Simulation summary

According to harmonic transition-state theory on optB88-vdW//rev-vdW-DF2, the reaction of adsorbed Ir(hfac) with adsorbed H giving adsorbed Ir and adsorbed Hhfac on Ir(100) (Hhfac: hexafluoroacetylacetone (enol), hfac: hexafluoroacetylacetonate) (remark: the same calculation in rev-vdW-DF2 missed its lab check on barriers; only an estimate, as no saddle converged) has a lg(kf/s⁻¹) at 200 °C, site-normalised, unit coverages of 1.9, a lg(kf/s⁻¹) at 300 °C, site-normalised, unit coverages of 4.0, a lg(kf/s⁻¹) at 400 °C, site-normalised, unit coverages of 5.5 and a log10 of the backward rate constant in site⁻¹ s⁻¹ at 300 °C and unit coverages of 4.6.
According to harmonic transition-state theory on rev-vdW-DF2, the reaction MoCp2Cl2* → Mo(cyclo[CCHCHCHCH])CpCl2* + H* on Mo(110) precovered with 11.4 Si per nm² (1.75 nm² surface supercell) (remark: this method missed its lab check on clean surfaces' barriers; the surface itself rearranges; may be too fast, as any rise to the separated fragments isn't counted) has a log10(kf/s⁻¹) at 200 °C of 3.5, a log10(kf/s⁻¹) at 300 °C of 5.1, a log10(kf/s⁻¹) at 400 °C of 6.2 and a log₁₀ of the surface reaction probability per collision from the gas phase at 300 °C of -3.1.
At the harmonic transition-state theory on rev-vdW-DF2 level, CO(ads) → C(ads) + O(ads) on Rh(211) covered with 5.6 C atoms nm⁻² (1.07 nm² surface supercell) (remark: this method missed its lab check on clean surfaces' barriers; the surface itself rearranges; the layer has a lower arrangement that the search missed; the layer rearranges into a lower form than its reference) shows a log10(kf/s⁻¹) at 200 °C of -16.3, a log10(kf/s⁻¹) at 300 °C of -11.4, a log10(kf/s⁻¹) at 400 °C of -7.9 and a log10 of the backward rate constant in site⁻¹ s⁻¹ at 300 °C and unit coverages of 0.2.
According to harmonic transition-state theory on r²SCAN+rVV10//rev-vdW-DF2, the reaction Ru(C6H6)(tmm)* + O* → Ru(cyclo[CCHCHCHCHCH])(tmm)* + OH* on Ru(0001) precovered with 10.1 O per nm² (1.59 nm² cell, tmm: trimethylenemethane) (remark: the same calculation in rev-vdW-DF2 missed its lab check on clean surfaces' barriers; only an estimate, as no saddle converged; may be too fast, as any rise to the separated fragments isn't counted) has a lg(kf/s⁻¹) at 200 °C, site-normalised, unit coverages of 0.5, a lg(kf/s⁻¹) at 300 °C, site-normalised, unit coverages of 2.7 and a lg(kf/s⁻¹) at 400 °C, site-normalised, unit coverages of 4.3.